Calculated properties

[HSE06 ΔSCF on r²SCAN geometries] a-InZnO (In:Zn = 1:3), Zn atom (with a share of the trapped electrons; neighbours O at 1.98, 2.03 and 2.08 Å; nearest metal Zn at 2.49 Å; 2.49 Å from the defect) at interstitial H (charge -1; as a hydroxyl; nearest metals Zn at 2.2 Å, Zn at 2.4 Å, Zn at 2.5 Å, Zn at 2.5 Å and Zn at 2.6 Å) (remark: not checked against measurements; a learned potential made the glass; it may ionize in a larger cell; metals trap two of the electrons, and in HSE06 such forms are almost never as stable as charge +1; without the cell's charged background, about 0.2 eV higher per unit of positive charge): core-level Zn 2p binding-energy shift (relative to its element's mean in the defect-free film) = 0.18 eV
[r²SCAN] hexagonal titanium (Ti) in P6_3/mmc, free-standing 0.76 nm thick (10-10) film, 6 atomic layers thick, Ti termination on both sides, each cut 0.85 Å above the adjacent plane, at 300 K, current ∥ [1-210], atomic-sphere projection (remark: a lower magnetic state may have been missed; the relaxation wasn't fully converged; magnetic here, unlike the bulk, perhaps spuriously; functionals differ widely on its moments): share of the ballistic conductance (layer 1 from the top) = 22.2 %, share of the ballistic conductance (layer 2 from the top) = 16.1 %, share of the ballistic conductance (layer 3 from the top) = 11.6 %
[r²SCAN+rVV10] tetragonal P42/nmc HfO2 with Sr and Mo substituting 6.25% and 6.25% of the cations, respectively, σ = 0, single SQS configuration, Hf28Sr2Mo2O64 (remark: the tetragonal cell is distorted, and is tetragonal only on average): volume per cation site = 33.75 Å³
[HSE06 on r²SCAN geometries] amorphous mixed oxide of indium, gallium and zinc in the atomic proportions 1:1:4, In atom (bonded to 4 O; 3.29 Å from the defect) at interstitial H (charge -1; as H on metal; nearest metals Zn at 1.9 Å, In at 1.9 Å, Zn at 2.2 Å, Zn at 2.5 Å and Zn at 3.2 Å) (remark: such values missed their lab check, which had only other elements; a learned potential made the glass; usually not the lowest form at this charge; includes a lasting rearrangement of the glass; the sign means little, as η is near 1): quadrupole coupling C_Q of ¹¹⁵In = 86 MHz
[r²SCAN+rVV10 on r²SCAN geometries] initially bare α-Al2O3(0001), then modified (O replaced by 2 F: 7.3 per nm²), recoil ejection of AlF from the surface, kick along the outward normal to the group AlF as a whole, which has 1 Al-O and 2 Al-F bonds to the surface and whose Al lies 0.88 Å below the highest atom, 1.37 nm² cell at 0 K (remark: not checked against measurements): frozen-atom removal energy (to take neutral AlF far away with every atom frozen) = 12.19 eV
[transition-state theory on RPBE//r²SCAN+rVV10] clean MgO(100) surface, etch step CF3I(g) → CF3 (on 2 Mg and 1 O) + I (on 2 Mg), with the surface's Mg-O parted (CF3I breaking its C-I bond), 1.41 nm² surface cell (remark: not checked against measurements; a lower path may exist): log10 of the rate of crossing the barrier in s⁻¹ (from the gas at 1 Torr, per free site, 25 °C) = -42.0, log10 of the rate of crossing the barrier in s⁻¹ (from the gas at 1 Torr, per free site, 250 °C) = -23.4, log10 of the rate of crossing the barrier in s⁻¹ (from the gas at 1 Torr, per free site, 600 °C) = -13.3
[rev-vdW-DF2] Cl* on F-precovered, Si-terminated tetragonal MoSi2(112) (16.9 F/nm²), surface cell area 1.24 nm² (remark: this method missed its lab check on clean surfaces; the surface itself rearranges; the layer rearranges into a higher form than its reference, and a lower one may exist; the layer has a lower arrangement that the search missed; may include a further rebuilding of the surface): adsorption energy (negative if bound) = -2.43 eV, change in adsorption energy from the clean surface (positive if weaker) = 1.35 eV
[LAK on r²SCAN geometries] amorphous mixed oxide of indium, gallium and zinc in the atomic proportions 3:2:1, O atom (bonded to 3 In and 1 Zn at 1.93 to 2.55 Å), defect-free, melt-quenched sample 6 (remark: such values missed their lab check; a learned potential made the glass): quadrupole coupling C_Q of ¹⁷O = 3.11 MHz
[rev-vdW-DF2//r²SCAN+rVV10] otherwise clean InP(111)A-2×2, reaction H* + H* → H2(g) (recombinative desorption) at two bonded surface atoms (In-H and P-H), 1.80 nm² surface cell (remark: r2SCAN+rVV10 missed its lab check on barriers; a higher saddle may lie on the way): activation barrier = 1.48 eV, reverse barrier (from the adsorbed products) = 1.56 eV
[binary-encounter-Bethe (BEB) theory on G0W0 levels//ωB97X-D3(BJ)] gaseous Hf(NMe2)2, name: bis(dimethylamido)hafnium (remark: not checked against measurements): total electron-impact ionization cross section at 8 eV = 1.40 Å², total electron-impact ionization cross section at 10 eV = 2.98 Å², total electron-impact ionization cross section at 12 eV = 4.58 Å², total electron-impact ionization cross section at 15 eV = 7.14 Å², total electron-impact ionization cross section at 20 eV = 12.1 Å², total electron-impact ionization cross section at 30 eV = 18.6 Å²
[DD-PBE0 on HSE06 geometries] monoclinic HfO2 in P21/c, F on O's site next to Sn on Hf's site, charge 0, spin 1/2, on the O site with 3 Hf at a mean 2.08 Å, about C1 symmetry, nucleus: O with 3 Hf at 2.12 to 2.22 Å and 1 Sn at 2.32 Å, 2.32 Å from the atom with the most spin (remark: this charge is never the stable one): isotropic ¹⁷O hyperfine coupling a = -49.0 MHz, axial ¹⁷O hyperfine coupling b (A∥ = a + 2b) = -9.00 MHz, quadrupole coupling eQVzz/h of ¹⁷O = -0.73 MHz, net spin on the atom (in its Voronoi cell) = 0.068 electrons
[DD-PBE0 on HSE06 geometries] hexagonal gallium nitride, pair made of a manganese-on-gallium substitution and beryllium at an interstitial site, charge +2, spin 2, about Cs symmetry, nucleus: Ga with 4 N at 1.94 to 1.95 Å, 3.18 Å from the atom with the most spin, mean of 2 alike: quadrupole coupling eQVzz/h of ⁶⁹Ga = 3.64 MHz, net spin on the atom (in its Voronoi cell) = 0.010 electrons
[HSE06 at r²SCAN's lattice] bromellite (beryllium oxide), fluorine-on-oxygen substitution, charge -1, Cs symmetry, atom: the defect's F, with 3 Be as neighbours: single-atom (Einstein) wavenumber (stiffest axis, with all other atoms held) = 606 cm-1
[LAK on r²SCAN geometries] amorphous mixed oxide of indium, gallium and zinc in the atomic proportions 1:1:2, O atom (bonded to 3 In and 1 Zn; 3.02 Å from the defect) at interstitial H (charge -1; as H on metal; nearest metals Ga at 1.6 Å, In at 2.2 Å, Zn at 2.6 Å, Zn at 2.7 Å and Ga at 3.6 Å) (remark: such values missed their lab check; a learned potential made the glass; usually not the lowest form at this charge; includes a lasting rearrangement of the glass): quadrupole coupling C_Q of ¹⁷O = 1.74 MHz
[r²SCAN] cubic titanium nitride (TiN) in Fm-3m, rhodium diffusing interstitially: Bader charge of Rh (at the transition state) = -0.13 e, magnetic moment of Rh (at the transition state) = 0 μB, relaxation volume (at the transition state) = 24.6 Å³, shortest Rh-N distance (at the transition state) = 1.92 Å, shortest Rh-Ti distance (at the transition state) = 2.06 Å
[r²SCAN molecular dynamics] rearranged form of amorphous SiO2 with F, one impact of a neutral 25 eV Xe atom, incident along the normal, aimed at a point 0.1 Å from the highest Si atom, on a line that passes 0.89 Å from F 0.8 Å above the top and 0.10 Å from Si 0.4 Å below the top, slab at 0 K (remark: not checked against measurements; one trajectory, not a mean; a learned potential made the glass): exit angle of the reflected Xe (from the normal) = 22 degrees, scattering angle of the reflected Xe (from its incident direction) = 158 degrees
[r²SCAN] Mo on the Si site at the (011) twin boundary in MnP-type NiSi, solute at its minimum-energy site, area per solute 0.66 nm²: shortest Mo-Ni distance from the solute = 2.38 Å, shortest Mo-Si distance from the solute = 2.51 Å, Bader charge of the Mo solute = 0.66 e, Hirshfeld magnetic moment of the Mo solute = 0.00 μB, Voronoi volume of the Mo solute = 14.0 Å³
[r²SCAN on HSE06 geometries] A-lanthanum oxide, pair made of a germanium-on-lanthanum substitution and a silicon-on-lanthanum substitution, charge -1, spin 1/2, about C1 symmetry, nucleus: La with 7 O at 2.32 to 2.75 Å, 3.86 Å from the atom with the most spin (remark: this charge is never the stable one): net spin on the atom (in its Voronoi cell) = 0.005 electrons
[PBEsol on r²SCAN geometries] clean Si(100) (p(2×2), buckled dimers), one impact of a neutral 25 eV Xe atom, normal incidence, impact line 1.79 Å from a top Si atom and 0.84 Å from another Si atom 1.4 Å below the top, slab at 0 K, at peak force on the projectile (remark: not checked against measurements; one trajectory, not a mean): potential energy (relative to the slab at rest and the projectile far away) = 5.47 eV
[HSE06 on r²SCAN geometries] selenium-doped 3C-SiC (F-43m) with [Se_C] = 7.6×10²⁰ cm⁻³ (1.56% of that sublattice), neutral dopants in a periodic supercell, undoped r2SCAN lattice parameters, without SOC (remark: not checked against measurements): band velocity relative to the undoped band's (corrected for the array's band folding, at the Fermi surface) = 1.03, spectral weight kept by the unfolded band (at the Fermi surface) = 77 %, share of the band on Se (at the Fermi surface) = 2.9 %, share of the band on the replaced atom before doping (at the Fermi surface) = 0.4 %
[HSE] a Ge vacancy near the interface of SiO2 on Si0.5Ge0.5(001) strained to Si, 9.1 Å into the Si0.5Ge0.5 from interface 2, at a site bonded to 2 Ge + 2 Si (remark: one site in one model; one charge is only metastable; a nearby site is lower; a lower state of another sort isn't counted; not converged with the cell's size; this method missed its lab check; includes rebonding): vertical level above valence band of Si0.5Ge0.5 (charge -2 to -3) = 1.31 eV, relaxation energy after the vertical transition (charge -2 to -3) = 0.30 eV, vertical level above valence band of Si0.5Ge0.5 (charge -3 to -2) = 0.88 eV, relaxation energy after the vertical transition (charge -3 to -2) = 0.12 eV, mass-weighted displacement ΔQ between the charge states (-2/-3) = 8.7 amu^½ Å
[binary-encounter-Bethe (BEB) theory on G0W0 levels//ωB97X-D3(BJ)] gaseous PdCl2(tmeda), name: dichloro(tetramethylethylenediamine)palladium (remark: not checked against measurements): total electron-impact ionization cross section at 10 eV = 0.903 Å², total electron-impact ionization cross section at 12 eV = 3.06 Å², total electron-impact ionization cross section at 15 eV = 7.05 Å², total electron-impact ionization cross section at 20 eV = 14.7 Å², total electron-impact ionization cross section at 30 eV = 25.8 Å², total electron-impact ionization cross section at 50 eV = 34.9 Å²
[LDA] substoichiometric polar Pca2_1 ZrO2 with uncompensated oxygen vacancies occupying 1.56% of the O sublattice, (001) film, 0% biaxial strain, Zr32O63 supercell, uniform polarization reversal via the tetragonal phase (remark: the same calculation in r2SCAN+rVV10 missed its lab check; real films switch at far lower fields): intrinsic coercive field from the path's steepest slope (forward) = 11.2 MV/cm, intrinsic coercive field from the path's steepest slope (backward) = 10.9 MV/cm
[GGA-PBEsol] Zn2 cluster on Rh(111), lowest-energy geometry found, no chemical reaction with the support (remark: the same calculation in r2SCAN+rVV10 missed its lab check): binding energy per atom against isolated adatoms (positive if bound) = 0.03 eV, energy to detach one atom as an isolated adatom = 0.07 eV, energy per atom relative to the bulk metal = -0.45 eV, binding energy per atom against free atoms (positive if bound) = 2.04 eV